DFT results

formula	system	functional	result
FeRu2(CO)12 in solid form	molecular crystal, space group Aea2, 4 formula units per primitive cell	rev-vdW-DF2	average Fe–C bond length 1.785 Å; average Ru–C bond length 1.933 Å; average Fe–Ru bond length 2.772 Å; mean Ru-Ru bond length 2.835 Å; shortest non-bonded O...C distance between molecules 3.12 Å; minimum intermolecular C–C distance 3.52 Å
solid Fe(C6H5O)(C5H5) (C6H5O has SMILES [O-]C=C1C=CC=C1)	molecular crystal, space group P212121, 4 formula units per primitive cell	rev-vdW-DF2	average Fe–C bond length 2.038 Å; shortest non-bonded C...H distance between molecules 2.68 Å; shortest non-bonded O...H distance between molecules 2.46 Å; minimum intermolecular H–H distance 2.27 Å; shortest non-bonded Fe...C distance between molecules 4.33 Å